Calculated properties

Crystal & Case & Theory & Remark & Result \\
\hline
amorphous SiO2 with 4.1 OH per nm² & band of the twist of CH2 bonded to C and N (mixed with the rock of CH3 bonded to C; the lower in wavenumber of 2 such; one mode per cell) at the reacting site before the step O-H* + (O)2Hf(NEtMe)2* → (O)3Hf(NEtMe)* + HNEtMe (earlier: Hf(NEtMe)4 binds at O-H and loses NEtMe as HNEtMe, then the grafted group loses NEtMe as HNEtMe to another O-H), 1.5 nm² cell & rev-vdW-DF2 & not checked against measurements; one small patch, and a learned potential made the glass & infrared intensity (per cell, field normal to the surface) 0.4 km/mol \\
β-Si₃N₄(0001) with surface densities of 6.0 nm⁻² for NH₂ and 6.0 nm⁻² for NH & band of the antisymmetric Si-N stretch of N bonded to Hf and two Si (one mode per cell) at the reacting site before the step N-HfCl2(NH2)* + NH3 → N-HfCl(NH2)2* + HCl (earlier: HfCl4 binds at N-H and loses Cl as HCl, then NH3 replaces the grafted group's Cl with NH2, releasing HCl), 1.5 nm² supercell & PBEsol & not checked against measurements; rough, from few k-points & infrared intensity (per cell, summed over both in-plane directions) 570 km/mol \\
Si(100)-(2×1):H with one H bonded to each Si of every dimer & band of the symmetric C-H stretch of CH2 bonded to C and Si (mixed with the symmetric C-H stretch of CH2 bonded to two C; one mode per cell) at the reacting site after the step Si-H* + Si(nPr)Cl3 → Si-Si(nPr)Cl2* + HCl, 1.2 nm² supercell & PBEsol & not checked against measurements; the product may have lower forms & infrared intensity (per cell, field normal to the surface) 2.3 km/mol \\
amorphous InGaZnO₄ with 6.9 OH/nm² & band of the antisymmetric C-H stretch of CH3 bonded to C (4 modes per cell) at the reacting site before the step O-SiH2(NEt2)* + H2O → O-SiH2(OH)* + HNEt2 (earlier: SiH2(NEt2)2 binds at O-H and loses NEt2 as HNEt2), 1.2 nm² supercell & PBEsol & not checked against measurements; one small patch, and a learned potential made the glass & infrared intensity (per cell, field normal to the surface) 28 km/mol \\